PBEsol run on orthorhombic ScLu3Se3O4 (Amm2, orthorhombic) (remark: doubtful: the k-mesh, or the interpolation on it, may be too coarse) finished: electron effective mass m* = 0.08 m_0
rVV10 run on rhombohedral Ge2O3 (R-3, rhombohedral) finished: electron effective mass m* = 1.35 m_0
r2SCAN+D3(BJ)-ATM run on orthorhombic CaSr2F6 (Immm, orthorhombic) finished: electron effective mass m* = 0.54 m_0
PBEsol run on orthorhombic HgCd2Mg2Se5 (Imm2, orthorhombic) finished: electron effective mass m* = 0.10 m_0
r2SCAN run on monoclinic AuMgRbSe2 (P2/c, monoclinic) finished: electron effective mass m* = 0.35 m_0
r2SCAN+rVV10 run on monoclinic CdPbBr2I2 (C2/m, monoclinic) finished: electron effective mass m* = 0.38 m_0
PBEsol run on monoclinic AuK4I2Cl (P2/m, monoclinic) finished: electron effective mass m* = 0.68 m_0
r2SCAN run on tetragonal In2ScYN4 (P-42m, tetragonal) finished: electron effective mass m* = 0.26 m_0